Computed values

We ran r2SCAN+rVV10 on initially clean rutile SnO2(110) with 2.3 O atoms per nm² each replaced by 2 Cl atoms (cell area 1.29 nm²) (remark: from a provisional projection; sensitive to the slab's thickness) and found that its mean Cl-Sn ICOHP (added Cl bonded to 2 Sn) is -3.80 eV and its mean Cl-Sn bond order ICOBI (added Cl bonded to 2 Sn) is 0.49.